Simulation summary

Calculations on the etch step (*Ge)2(*SiH)Ge• + HF(g) → (*Ge)2(*SiH)GeF + H(g) (the dangling bond taking F from HF) on H/Si0.5Ge0.5(100)-(2×1) at a coverage of one H on each dimer atom (cell area 1.22 nm²) with r2SCAN+rVV10 (remark: one random arrangement of the alloy) yield a length of the new Ge-F bond in the product of 1.77 Å.